First-principles data

formula	symmetry	system	functional	remark	result
single Ag adatom at a close-packed step of fcc Co(100)	-	-	RPBE	-	step attachment energy at the ascending step edge, relative to the terrace (negative if bound to the step) -0.241 eV
hexagonal BN	-	O-vacancy pair (O<sub>N</sub>–V<sub>B</sub>), at the measured lattice, charge 0, spin 1, about C2v symmetry, nucleus: N with 3 B at 1.44 to 1.46 Å, 2.37 Å from the atom with the most spin, mean of 2 alike	PBEsol on HSE06 geometries	-	¹⁴N isotropic hyperfine coupling constant 6.51 MHz; ¹⁴N anisotropic hyperfine constant b (A∥ = a + 2b) 1.63 MHz; e²Qq/h (¹⁴N) 0.36 MHz; Voronoi spin population of the atom 0.051 electrons
surface reaction SiH<sub>2</sub>I<sub>2</sub>(a) → SiH<sub>2</sub>I(a) + I(a) on the Si termination of tetragonal MoSi<sub>2</sub>(112) in the presence of 5.6 preadsorbed I atoms per nm²	-	1.24 nm² surface supercell	harmonic transition-state theory on optB88-vdW//rev-vdW-DF2	the same calculation in rev-vdW-DF2 missed its lab check on clean surfaces' barriers; the surface itself rearranges; the layer rearranges into a higher form than its reference, and a lower one may exist; an adsorbed state may be short-lived; the barrier may be far too high, as the path may not begin at the reactant's lowest pose; the search may have missed a lower arrangement of the layer	log10 of the backward rate constant in site⁻¹ s⁻¹ at 300 °C and unit coverages 5.6
manganese at the Σ11 (332)[1-10] symmetric tilt boundary of body-centered cubic Mo	-	Mo substitutional site, 2.5 Å off the boundary plane, 1 solute/0.93 nm²	r²SCAN	this method missed its lab check	ΔE<sub>seg</sub> (bulk Mo substitutional reference, negative = exothermic segregation) -0.15 eV
AlN(10-10), with one NH2 on each top Al and one H on each top N	-	band of the antisymmetric N-C stretch of CH3 bonded to N (mixed with the rock of CH3 bonded to N; the lower in wavenumber of 2 such; one mode per cell) at the reacting site after the step N-H* + Hf(NMe2)4 → N-Hf(NMe2)3* + HNMe2, 0.9 nm² cell	rev-vdW-DF2	the product may have lower forms	harmonic vibrational wavenumber ν̃ 1102 cm^-1
dissociation of adsorbed RuOF4 into adsorbed RuF4 and O on Si-precovered Ru(0001) (11.8 Si atoms per nm²)	-	1.02 nm² cell	optB88-vdW//rev-vdW-DF2	the same calculation in rev-vdW-DF2 missed its lab check on clean surfaces' barriers; the surface itself rearranges; an adsorbed state may be short-lived; it may split as it lands; the layer has a lower arrangement that the search missed; no saddle was found on the path; further bonds break past the saddle	maximum energy along the proposed reaction path, relative to the adsorbed reactant 0.00 eV
the gas-phase protolysis RhF6 + CH3C(O)OH → Rh(CH3C(O)O)F5 + HF	-	-	transition-state theory with Eckart tunneling on PBE0-D3(BJ)//ωB97X-D3(BJ)	the same calculation in ωB97M-V missed its lab check on rates; overstated, as the saddle lies below the reactants	log10 k at 100 °C (high-pressure limit, k in cm³ molecule⁻¹ s⁻¹) -13.4; log10 k at 200 °C (high-pressure limit, k in cm³ molecule⁻¹ s⁻¹) -13.2; log10 k at 300 °C (high-pressure limit, k in cm³ molecule⁻¹ s⁻¹) -13.0; log10 k at 400 °C (high-pressure limit, k in cm³ molecule⁻¹ s⁻¹) -12.9
β-Si3N4(0001) with 6.0 NH2 and 6.0 NH per nm²	-	reaction Ga-N-H* + SiH2Cl2 → Ga-N-SiH2Cl* + HCl (next cycle's ligand exchange; following N-H* + GaMe3 → N-GaMe2* + CH4 and then N-GaMe2* + NH3 → N-GaMe(NH2)* + CH4 and then N-GaMe(NH2)* + NH3 → N-Ga(NH2)2* + CH4; the grafted Ga is bonded to one N and one NH2 of the surface), 1.50 nm² cell	HSE06-D3(BJ)//r²SCAN+rVV10	-	calculated thin-slab band gap with surface states for the starting surface 4.24 eV; E<sub>HOMO</sub> − E<sub>vac</sub> of the slab before the reaction step -5.10 eV; energy of the slab's lowest unoccupied state relative to the vacuum level before reaction -0.86 eV; calculated band gap of the thin slab after the reaction step (surface states included, any gas-phase product removed) 4.52 eV; position of the slab's highest filled level on the vacuum scale following the reaction and release of any volatile product -5.58 eV; E<sub>LUMO</sub> − E<sub>vac</sub> of the slab after reaction, with any gaseous byproduct removed -1.06 eV
α-quartz SiO<sub>2</sub>	-	Ge-Cu pair (Ge<sub>Si</sub>–Cu<sub>i</sub>), charge 0, spin 1/2, about C1 symmetry, nucleus: O with 2 Si at 1.65 to 1.66 Å and 1 Cu at 1.98 Å, 1.98 Å from the atom with the most spin	DD-PBE0 on HSE06 geometries	this charge is never the stable one	Fermi contact hyperfine coupling a<sub>iso</sub> of ¹⁷O -18.9 MHz; axial component of the ¹⁷O hyperfine tensor, (A∥ − A<sub>iso</sub>)/2 -2.88 MHz; Voronoi spin population of the atom 0.017 electrons
rutile TiO<sub>2</sub>	-	Al replacing Ti (Al<sub>Ti</sub>), net magnetization 1 μB (q = 0), 0 μB (q = -1)	DD-r²SCAN + one-dimensional multiphonon theory with HSE06 coupling	depends on the cell's size; the host also self-traps holes; from an extrapolated curve; other routes probably dominate; such values missed their lab check badly, and real capture can be far faster	hole-capture cross section of the -1 charge state at room temperature, direct multiphonon process 1.2e-15 cm²
Ag	Fm-3m	free-standing 0.71 nm thick (111) film, 3 atomic layers, with 6.9 H atoms/nm² adsorbed in an ordered layer on the top face	r²SCAN	not checked against measurements; the adsorbed layer is unstable against desorbing as molecules	adsorption energy per H atom relative to ½ H<sub>2</sub> (negative = bound, no ZPE) 0.13 eV
amorphous HfO<sub>2</sub> with a surface OH density of 6.7 nm⁻²	-	those unreacted O-H bonds that were held in place (5 per cell) around the step O-H* + SiMe3(NMe2) → O-SiMe3* + HNMe2, 1.2 nm² supercell	finite-field PBEsol	not checked against measurements; one small patch, and a learned potential made the glass; each bond is taken as a local mode	ΣI_IR of their stretches (before the step, E ∥ surface normal) 359 km/mol